Task: estimate the DFT-PBEsol result for Sr6TeS4Se in C2/m.
Answer: calculated band gap 1.94 eV